Simulation summary

Calculations on polar orthorhombic (Pca21) HfO₂ with Sc on 3.12% of the cation sites and Nb on 3.12% of the cation sites (unstressed, one Hf₃₀ScNbO₆₄ SQS, uniform polarization inversion, SA-type oxygen displacement across the cation planes, Pbcm structure on the path) with DFT (LDA) (remark: the same calculation in r2SCAN+rVV10 missed its lab check; real films switch at far lower fields) yield an intrinsic coercive field from the path's steepest slope (forward) of 18.0 MV/cm and an intrinsic coercive field from the path's steepest slope (backward) of 18.1 MV/cm. Calculations on Gd-doped polar orthorhombic Hf₀.₅Zr₀.₅O₂ (Pca2₁) with Gd on 6.25% of cation sites and charge-compensating vacancies on 1.56% of O sites ((111) film, +2% biaxial strain, Hf₁₅Zr₁₅Gd₂O₆₃ SQS cell, homogeneous polarization switching via Pbcm with O crossing the cation planes) with DFT-r2SCAN (remark: the same calculation in r2SCAN+rVV10 missed its lab check; real films switch at far lower fields) yield an intrinsic coercive field from the path's steepest slope (forward) of 18.7 MV/cm and an intrinsic coercive field from the path's steepest slope (backward) of 17.5 MV/cm. With DFT-PBEsol, we obtain for (Zn, Si)-codoped w-AlN with Zn on 8.33% and Si on 8.33% of cation sites (Al₄₀Zn₄Si₄N₄₈ SQS (one configuration), (0001) film strained biaxially by +2%, homogeneous +P to -P or reverse switching through the layered hexagonal structure) (remark: the same calculation in r2SCAN+rVV10 missed its lab check; real films switch at far lower fields) an intrinsic coercive field from the path's steepest slope (forward) of 27.5 MV/cm and an intrinsic coercive field from the path's steepest slope (backward) of 28.0 MV/cm. With r2SCAN+rVV10, we obtain for w-Al₀.₈₃Sc₀.₁₇N with mutually compensating cation and nitrogen vacancies (4.17% and 4.17% of the respective sublattices) (no applied stress, one quasirandom Al₃₈Sc₈N₄₆ supercell, single-domain homogeneous reversal by way of the h-BN-type structure) (remark: this method missed its lab check; real films switch at far lower fields) an intrinsic coercive field from the path's steepest slope (forward) of 15.1 MV/cm and an intrinsic coercive field from the path's steepest slope (backward) of 16.2 MV/cm. With DFT (LDA), we obtain for AlN (wurtzite), Lu content 33.3% of cation sites (Al₃₂Lu₁₆N₄₈ SQS (one configuration), (0001) film strained biaxially by 0%, homogeneous +P to -P or reverse switching through the layered hexagonal structure) (remark: the same calculation in r2SCAN+rVV10 missed its lab check; real films switch at far lower fields) an intrinsic coercive field from the path's steepest slope (forward) of 25.5 MV/cm and an intrinsic coercive field from the path's steepest slope (backward) of 25.5 MV/cm. With DFT-r2SCAN, we obtain for Sr-doped polar orthorhombic ZrO₂ (Pca2₁) with Sr on 3.12% of cation sites and charge-compensating vacancies on 1.56% of O sites ((111) film, -1% biaxial strain, Zr₃₁SrO₆₃ SQS cell, homogeneous polarization switching via the tetragonal phase) (remark: the same calculation in r2SCAN+rVV10 missed its lab check; real films switch at far lower fields) an intrinsic coercive field from the path's steepest slope (forward) of 8.4 MV/cm and an intrinsic coercive field from the path's steepest slope (backward) of 4.8 MV/cm. With DFT-PBEsol, we obtain for Mg-doped polar orthorhombic HfO₂ (Pca2₁) with Mg on 3.12% of cation sites and charge-compensating vacancies on 1.56% of O sites (stress-free boundary conditions, one quasirandom Hf₃₁MgO₆₃ simulation cell, whole-cell polarization switching that swaps polar and spacer layers) (remark: the same calculation in r2SCAN+rVV10 missed its lab check; another path to the same state is lower; real films switch at far lower fields) an intrinsic coercive field from the path's steepest slope (forward) of 17.4 MV/cm and an intrinsic coercive field from the path's steepest slope (backward) of 15.0 MV/cm. With DFT-r2SCAN, we obtain for Mg-doped polar orthorhombic Hf₀.₅Zr₀.₅O₂ (Pca2₁) with Mg on 3.12% of cation sites and charge-compensating vacancies on 1.56% of O sites ((111) film, -2% biaxial strain, Zr₁₆Hf₁₅MgO₆₃ SQS cell, homogeneous polarization switching via Pbcm with O crossing the cation planes) (remark: the same calculation in r2SCAN+rVV10 missed its lab check; real films switch at far lower fields) an intrinsic coercive field from the path's steepest slope (forward) of 15.5 MV/cm and an intrinsic coercive field from the path's steepest slope (backward) of 16.1 MV/cm. Calculations on polar orthorhombic (Pca21) Hf0.5Zr0.5O2 with Ni on 6.25% of the cation sites and compensating vacancies on 3.12% of the O sites (stress-free, one quasi-random Hf15Zr15Ni2O62 cell, uniform polarization reversal with the polar and spacer layers swapping roles) with DFT-PBEsol (remark: the same calculation in r2SCAN+rVV10 missed its lab check; real films switch at far lower fields) yield an intrinsic coercive field from the path's steepest slope (forward) of 10.3 MV/cm and an intrinsic coercive field from the path's steepest slope (backward) of 6.7 MV/cm. Calculations on the ferroelectric orthorhombic phase of HfO₂ with 12.5% Si on cation sites, the dopants filling neighbouring cation layers perpendicular to [100] one after another (Hf₂₈Si₄O₆₄ cell, zero applied stress, homogeneous P reversal with polar → spacer and spacer → polar layer transformation) with r2SCAN+rVV10 (remark: this method missed its lab check; real films switch at far lower fields) yield an intrinsic coercive field from the path's steepest slope (forward) of 13.8 MV/cm and an intrinsic coercive field from the path's steepest slope (backward) of 16.4 MV/cm. Calculations on HfO₂ (Pca2₁) doped with Ce at 6.25% of the cation sublattice ((111) film, 0% biaxial strain, Hf₃₀Ce₂O₆₄ SQS cell, homogeneous polarization switching via the tetragonal phase) with DFT (LDA) (remark: the same calculation in r2SCAN+rVV10 missed its lab check; real films switch at far lower fields) yield an intrinsic coercive field from the path's steepest slope (forward) of 15.8 MV/cm and an intrinsic coercive field from the path's steepest slope (backward) of 15.9 MV/cm. With r2SCAN+rVV10, we obtain for Al-doped polar orthorhombic ZrO₂ (Pca2₁) with Al on 6.25% of cation sites and charge-compensating vacancies on 1.56% of O sites ((001) film, -2% biaxial strain, Zr₃₀Al₂O₆₃ SQS cell, homogeneous polarization switching via Pbcm with O crossing the cation planes) (remark: this method missed its lab check; real films switch at far lower fields) an intrinsic coercive field from the path's steepest slope (forward) of 15.4 MV/cm and an intrinsic coercive field from the path's steepest slope (backward) of 11.2 MV/cm. Calculations on Zn-doped polar orthorhombic ZrO₂ (Pca2₁) with Zn on 9.38% of cation sites and charge-compensating vacancies on 4.69% of O sites (unstressed, one Zr₂₉Zn₃O₆₁ SQS, uniform polarization inversion, SA-type oxygen displacement across the cation planes, Pbcm structure on the path) with DFT-r2SCAN (remark: the same calculation in r2SCAN+rVV10 missed its lab check; real films switch at far lower fields) yield an intrinsic coercive field from the path's steepest slope (forward) of 14.8 MV/cm and an intrinsic coercive field from the path's steepest slope (backward) of 11.5 MV/cm. Calculations on polar orthorhombic (Pca21) ZrO2 with Ta on 12.5% of the cation sites and N on 6.25% of the anion sites (stress-free, one quasi-random Zr28Ta4O60N4 cell, uniform polarization reversal through the tetragonal structure) with DFT (LDA) (remark: the same calculation in r2SCAN+rVV10 missed its lab check; real films switch at far lower fields) yield an intrinsic coercive field from the path's steepest slope (forward) of 10.5 MV/cm and an intrinsic coercive field from the path's steepest slope (backward) of 12.5 MV/cm. With DFT-r2SCAN, we obtain for layer-ordered wurtzite GaN with Sc on 41.7% of cation sites, filling one basal plane after the next adjacent one (Ga₂₈Sc₂₀N₄₈ cell relaxed to zero stress, spatially uniform P reversal passing through the layered hexagonal configuration) (remark: the same calculation in r2SCAN+rVV10 missed its lab check; real films switch at far lower fields) an intrinsic coercive field from the path's steepest slope (forward) of 22.8 MV/cm and an intrinsic coercive field from the path's steepest slope (backward) of 19.6 MV/cm. Calculations on Hf₀.₂₅Zr₀.₇₅O₂ in the polar orthorhombic Pca2_1 phase (unstressed, one Zr₂₄Hf₈O₆₄ SQS, uniform polarization inversion, SA-type oxygen displacement across the cation planes, Pbcm structure on the path) with DFT (LDA) (remark: the same calculation in r2SCAN+rVV10 missed its lab check; real films switch at far lower fields) yield an intrinsic coercive field from the path's steepest slope (forward) of 15.2 MV/cm and an intrinsic coercive field from the path's steepest slope (backward) of 15.2 MV/cm. With DFT (LDA), we obtain for (Mg, Hf)-codoped w-GaN with Mg on 25% and Hf on 25% of cation sites (no applied stress, one quasirandom Ga₂₄Mg₁₂Hf₁₂N₄₈ supercell, single-domain homogeneous reversal by way of the h-BN-type structure) (remark: the same calculation in r2SCAN+rVV10 missed its lab check; real films switch at far lower fields) an intrinsic coercive field from the path's steepest slope (forward) of 10.0 MV/cm and an intrinsic coercive field from the path's steepest slope (backward) of 11.2 MV/cm. Calculations on polar orthorhombic (Pca21) HfO₂ with Sc on 12.5% of the cation sites and Ta on 12.5% of the cation sites (0 GPa, one Hf₂₄Sc₄Ta₄O₆₄ quasirandom supercell, spatially uniform +P to −P switching, tetragonal pathway) with DFT (LDA) (remark: the same calculation in r2SCAN+rVV10 missed its lab check; the tetragonal structure is distorted; real films switch at far lower fields) yield an intrinsic coercive field from the path's steepest slope (forward) of 19.6 MV/cm and an intrinsic coercive field from the path's steepest slope (backward) of 20.2 MV/cm. With r2SCAN+rVV10, we obtain for polar orthorhombic (Pca21) HfO2 with Zr on 50% of the cation sites, with the dopants filling adjacent cation planes in turn, normal to the polar phase's a axis (stress-free, Hf16Zr16O64 cell, uniform polarization reversal with the polar and spacer layers swapping roles) (remark: this method missed its lab check; another path to the same state is lower; real films switch at far lower fields) an intrinsic coercive field from the path's steepest slope (forward) of 17.4 MV/cm and an intrinsic coercive field from the path's steepest slope (backward) of 17.5 MV/cm. With DFT (LDA), we obtain for La-doped polar orthorhombic Hf₀.₅Zr₀.₅O₂ (Pca2₁) with La on 6.25% of cation sites and charge-compensating vacancies on 1.56% of O sites ((111) film, -1% biaxial strain, Hf₁₅Zr₁₅La₂O₆₃ SQS cell, homogeneous polarization switching via the tetragonal phase) (remark: the same calculation in r2SCAN+rVV10 missed its lab check; the tetragonal structure is distorted; real films switch at far lower fields) an intrinsic coercive field from the path's steepest slope (forward) of 9.6 MV/cm and an intrinsic coercive field from the path's steepest slope (backward) of 6.6 MV/cm. Calculations on ZrO₂ in the polar orthorhombic Pca2_1 phase ((001) film, 0% biaxial strain, homogeneous switching with exchange of the polar and spacer layers) with r2SCAN+rVV10 (remark: this method missed its lab check; real films switch at far lower fields) yield an intrinsic coercive field from the path's steepest slope (forward) of 10.9 MV/cm and an intrinsic coercive field from the path's steepest slope (backward) of 10.8 MV/cm. With DFT-PBEsol, we obtain for In-doped polar orthorhombic HfO₂ (Pca2₁) with In on 6.25% of cation sites and charge-compensating vacancies on 1.56% of O sites (stress-free boundary conditions, one quasirandom Hf₃₀In₂O₆₃ simulation cell, whole-cell polarization switching that swaps polar and spacer layers) (remark: the same calculation in r2SCAN+rVV10 missed its lab check; another path to the same state is lower; real films switch at far lower fields) an intrinsic coercive field from the path's steepest slope (forward) of 16.3 MV/cm and an intrinsic coercive field from the path's steepest slope (backward) of 16.1 MV/cm. Calculations on Er-doped polar orthorhombic HfO₂ (Pca2₁) with Er on 12.5% of cation sites and charge-compensating vacancies on 3.12% of O sites (unstressed, one Hf₂₈Er₄O₆₂ SQS, uniform polarization inversion, SA-type oxygen displacement across the cation planes, Pbcm structure on the path) with DFT (LDA) (remark: the same calculation in r2SCAN+rVV10 missed its lab check; real films switch at far lower fields) yield an intrinsic coercive field from the path's steepest slope (forward) of 24.3 MV/cm and an intrinsic coercive field from the path's steepest slope (backward) of 29.8 MV/cm. With DFT (LDA), we obtain for polar orthorhombic (Pca21) HfO₂ with Gd on 6.25% of the cation sites and Nb on 6.25% of the cation sites (0 GPa, one Hf₂₈Gd₂Nb₂O₆₄ quasirandom supercell, spatially uniform +P to −P switching, tetragonal pathway) (remark: the same calculation in r2SCAN+rVV10 missed its lab check; probably an upper bound; real films switch at far lower fields) an intrinsic coercive field from the path's steepest slope (forward) of 14.4 MV/cm and an intrinsic coercive field from the path's steepest slope (backward) of 15.6 MV/cm.